Computed values

[PW6B95-D3(BJ)//ωB97X-D3(BJ)] reactant-side complex on the gas-phase abstraction pathway from Al(CH3)3 + F to Al(CH2)(CH3)2 + HF, total electron spin 1/2 (remark: not checked against measurements): relative enthalpy at 298 K (vs. separated reactants) = -351.8 kJ mol⁻¹
[PBE0-D3(BJ)//ωB97X-D3(BJ)] post-reaction complex of the ligand exchange InHF2 + BH3 → InH2F + BH2F in the gas phase, multiplicity = 1 (remark: not checked against measurements): relative enthalpy at 298 K (vs. separated reactants) = -205.5 kJ mol⁻¹
[PBE0-D3(BJ)//ωB97X-D3(BJ)] reactant-complex minimum on the gas-phase potential energy surface for the oxidative addition NiCl2 + HBr → NiHBrCl2, multiplicity = 3 (remark: not checked against measurements): relative enthalpy at 298 K (vs. separated reactants) = -40.3 kJ mol⁻¹
[PBE0-D3(BJ)//ωB97X-D3(BJ)] intermediate of the gas-phase ligand exchange Ru(CH2CHCH2)2(cod) + Al(CH3)3 → Ru(CH2CHCH2)(CH3)(cod) + Al(CH2CHCH2)(CH3)2, singlet, with both the old and the new bonds; cod: 1,5-cyclooctadiene (remark: not checked against measurements): relative enthalpy at 298 K (vs. separated reactants) = 47.0 kJ mol⁻¹
[r2SCAN-D4//ωB97X-D3(BJ)] encounter complex in the gas-phase protolytic reaction of Zr(NH2)2F2 with NH3 yielding Zr(NH2)3F and HF, multiplicity = 1 (remark: not checked against measurements): relative enthalpy at 298 K (vs. separated reactants) = -71.5 kJ mol⁻¹
[PW6B95-D3(BJ)//ωB97X-D3(BJ)] product complex of the gas-phase protolysis Ru(Me-amd)2(CO)2 + HCOOH → Ru(Me-amd)(HCOO)(CO)2 + HMe-amd, singlet; HMe-amd: N,N'-dimethylacetamidine, Me-amd: N,N'-dimethylacetamidinate (remark: not checked against measurements): relative enthalpy at 298 K (vs. separated reactants) = -100.4 kJ mol⁻¹
[r2SCAN-D4//ωB97X-D3(BJ)] reactant complex of the gas-phase abstraction Rh(EtCp)(cod) + CH3 → Rh(cyclo[CH2CH2CHCHCH2CHCHCH])(EtCp) + CH4, doublet; cod: 1,5-cyclooctadiene (remark: not checked against measurements): relative enthalpy at 298 K (vs. separated reactants) = -1.3 kJ mol⁻¹
[ωB97M-V//ωB97X-D3(BJ)] the product complex of the gas-phase ligand exchange Co(Me-amd)2 + AlH3 → CoH(Me-amd) + AlH2(Me-amd), quartet; Me-amd: N,N'-dimethylacetamidinate (remark: not checked against measurements): relative enthalpy at 298 K (vs. separated reactants) = -250.8 kJ mol⁻¹